Computed values

tetragonal Ga4Sb3As [I-42m], v_As, in the growth that favours it most by r2SCAN+rVV10 with HSE06 band edges => ΔEf(q = +1) with the Fermi energy at the VBM 2.18 eV, ΔEf(q = 0) with the Fermi energy at the VBM 2.71 eV, ΔEf(q = -1) with the Fermi energy at the VBM 2.75 eV, ΔEf(q = -2) with the Fermi energy at the VBM 3.75 eV, ΔEf(q = -3) with the Fermi energy at the VBM 4.42 eV
T′-Nd2CuO4 [I4/mmm], (001) surface, ending in half a plane of CuO2 over Nd, from the bulk band edges by HSE (remark: 4f levels left out) => VBM depth below vacuum 6.93 eV
tetragonal MgGaN [P4/nmm], (100)-oriented surface, outermost layer half a plane of MgGaN, subsurface MgGaN by r²SCAN => work function 3.72 eV
rhombohedral Sr3MgPtO6 [R-3c], F_O, in the growth that favours it most by r2SCAN with HSE06 band edges => ΔEf(q = +1) with the Fermi energy at the VBM -0.17 eV, ΔEf(q = 0) with the Fermi energy at the VBM 2.02 eV, ΔEf(q = -1) with the Fermi energy at the VBM 4.60 eV
trigonal Sr2H3I [P-3m1], (10-10)-oriented surface, outermost layer half a plane of HI, subsurface SrH by r²SCAN => Δz of surface H (positive away from the slab center) -0.38 Å, Δz of surface I (positive away from the slab center) 0.10 Å
triclinic Hf7ZrO16 [P1], (001)-oriented surface, outermost layer 2 O, subsurface 2 O and HfZr, from the bulk band edges by r²SCAN => electron affinity (EA) 3.21 eV
alpha-Ta2C [P-3m1], isolated W impurity by r²SCAN (remark: it replaces Ta) => solution energy at the solubility limit 0.36 eV, change in volume on solute incorporation -2.6 Å³ per solute atom
hexagonal La3FeAlS7 [P6_3], (10-10)-oriented surface, outermost layer half a plane of Fe, subsurface S, from the bulk band edges by r²SCAN => VBM depth below vacuum 4.68 eV
BaSnS3 [Pnma], Ba on Sn's site, in the growth that favours it most by r2SCAN+rVV10 with HSE06 band edges (remark: further charges may be stable) => defect formation energy with EF halfway between the VBM and CBM 3.01 eV
rhombohedral MgCdO2 [R3m], Mg_i by r2SCAN with HSE06 band edges (remark: further charges may be stable) => (+2/+1) charge transition level above the VBM 1.93 eV, (+2/+1) charge transition level below the CBM 0.24 eV, (+1/0) charge transition level above the VBM 2.12 eV, (+1/0) charge transition level below the CBM 0.06 eV
β′-AuZn, (110)-oriented surface, outermost layer AuZn, subsurface AuZn by r²SCAN => work function 4.84 eV
monoclinic La5Nb2O12 [C2/m], (11-2)-oriented surface, outermost layer O, subsurface NbO4, from the bulk band edges by r²SCAN => VBM depth below vacuum 3.17 eV
cubic Sc2O3 [Ia-3], Si_Sc–F_O pair by HSE => (+2/0) charge transition level above the VBM 4.69 eV, (+2/0) charge transition level below the CBM 1.00 eV, (0/-2) charge transition level above the VBM 5.29 eV, (0/-2) charge transition level below the CBM 0.41 eV
hexagonal BaGa4O7 [P6_3/m], (0001)-oriented surface, outermost layer BaO, subsurface Ga, from the bulk band edges by HSE => VBM depth below vacuum 5.33 eV
monoclinic Sr3Al2As4 [C2/c], (110)-oriented surface, outermost layer Sr, subsurface As by r2SCAN+rVV10 => Δz of surface Sr (positive away from the slab center) -0.18 Å
monoclinic LaAu3Ge [Cm], (11-1)-oriented surface, outermost layer Au, subsurface Ge and, on the other side, outermost layer Au, subsurface La by r²SCAN => average surface energy of the two slab faces 0.85 J/m2, average isotropic surface stress (positive = tensile) 0.5 N/m